{"compound": "Cs2Sn2ICl5", "space_group": "Amm2", "method": "r2SCAN+rVV10", "mean electron mass [electron masses]": 0.26}
{"compound": "CuPt3Sr2", "space_group": "R-3m", "method": "DFT (r2SCAN)", "mean Bader basin volume (Sr) [Å³]": 16.8, "mean Bader basin volume (Pt) [Å³]": 22.9, "mean Bader basin volume (Cu) [Å³]": 14.5}